Simulation summary

Formula  System  Functional  Kinetic energy of Al along the surface normal at t = 62.24 fs [eV]  Kinetic energy of Al along the surface normal at t = 75.4 fs [eV]  Kinetic energy of Al along the surface normal at t = 89.4 fs [eV]  Kinetic energy of Al along the surface normal at t = 104.1 fs [eV]  Kinetic energy of Al along the surface normal at t = 121.49 fs [eV]  Kinetic energy of Al along the surface normal at t = 141.69 fs [eV]
clean NiAl(110) surface after addition of 4.3 Cl/nm²  recoil ejection of Al from the surface, kick along the outward normal to the Al atom, which has 6 Al-Ni, 4 Al-Al and 1 Al-Cl bonds to the surface and lies 1.92 Å below the highest atom, 0.92 nm² cell at 0 K, one trajectory after a recoil of 9.264 eV  r²SCAN molecular dynamics  2.42  1.97  1.58  1.33  1.11  0.96